Simulation summary

## HfSnCl$_{8}$ (space group P2), -1.5% uniaxial strain along [100]
GGA-PBE results
remark: doubtful
effective mass of electrons: 3.31 m_e

## SnGeSi$_{4}$ (space group P3m1)
PET-MAD-S 1.6 (machine-learned potential) results
elastic tensor component C$_{44}$: 37.38 GPa
ν (Hill average): 0.260
estimated Vickers hardness (empirical correlation): 6.344 GPa
longitudinal wave speed c$_{L}$ in a polycrystal: 5.928 km s⁻¹
transverse elastic wave velocity in the polycrystal: 3.378 km s⁻¹
Debye temperature Θ$_{D}$ from the average sound velocity: 394.1 K